Calculated properties

With RPBE on r2SCAN+rVV10 geometries, we obtain for the short-circuited Mo(110)/Pca2_1-Hf0.5Zr0.5O2(001)/Mo(110) heterostructure (8 cation layers thick, ordered alloy under -2% biaxial strain, bcc Mo strained to match the film, abrupt interfaces, single domain, polarization relative to cubic fluorite) (remark: the same calculation in HSE06 missed its lab check) an electron barrier Φ_e at the interface with negative bound polarization charge of 1.67 eV, an n-type SBH (polarization into the interface) of 1.74 eV, a Φ_p (P pointing away from the interface) of 2.49 eV and an E_F − E_V at the interface that the polarisation points towards of 2.41 eV.
With PBEsol on r2SCAN+rVV10 geometries, we obtain for a shorted capacitor of polar (Pca21) Hf0.5Zr0.5O2 (001) between W(110) electrodes (8 cation planes thick, ordered alloy, bcc W strained to fit the film, abrupt single-domain model, polarization counted from cubic fluorite, with 1/2 N added for each outermost cation at its top interface, polarized toward the top interface) (remark: the same calculation in HSE06 missed its lab check) an electron barrier Φ_e at the interface with negative bound polarization charge of 1.36 eV, an n-type SBH (polarization into the interface) of 1.58 eV, a Φ_p (P pointing away from the interface) of 2.69 eV and an E_F − E_V at the interface that the polarisation points towards of 2.46 eV.